HSE06 run on Sc3CoAl5 (space group Amm2) finished: DOS within ~0.4 eV of EF = 0.366 states/eV per atom
PBEsol run on Cu2In (space group Fd-3m), Cd_In center, 1 in every 8 substituted (remark: doubtful) finished: substitution energy = 0.21 eV
HISS run on Mo3Ru (space group Pm-3n), Cu_Ru center, 1 in every 8 substituted finished: DOS within ~0.4 eV of EF = 0.753 states/eV per atom
HSE06 run on Ba4TiSn3S12 (space group I4mm) finished: calculated band-gap energy = 0.00 eV
SOGGA run on K3LaBr6 (space group R-3), (11-20)-oriented surface, thickness t = 8.2 Å finished: E_vac − E_CBM = 2.24 eV
r²SCAN run on Hf2Zr3C2N3 (space group Cm), neutral N interstitial, 30-atom cell finished: maximum host-atom displacement = 0.177 Å
MACE-MPA-0 (machine-learned potential) run on InGa2BAs4 (space group Cm) finished: formation enthalpy = -0.07 eV atom⁻¹
r²SCAN run on orthorhombic GdVO3, (100)-oriented surface, thickness t = 11.2 Å (remark: not the ground state) finished: ionization energy = 3.28 eV